BaYSe₂H [#123] / PET-MAD-S 1.6+D3(BJ) (machine-learned potential) / G_VRH: 32.28 GPa / Hill-averaged Young's modulus: 79.87 GPa / C11: 133.0 GPa / C12: 28.61 GPa / C13: 9.99 GPa / C33: 100.8 GPa
Ta3Co4Ge2Si2 [Immm], on the lattice of Zr3Co4Ge2Si2 / MACE-MPA-0 (machine-learned potential) / G_VRH: 79.16 GPa / Hill-averaged Young's modulus: 199.8 GPa / Voigt-Reuss-Hill Poisson ratio ν_VRH: 0.262 / aggregate compressional wave velocity V_P: 4.940 km/s / S-wave velocity of the polycrystalline material: 2.805 km/s / Debye temperature Θ_D from the average sound velocity: 379.0 K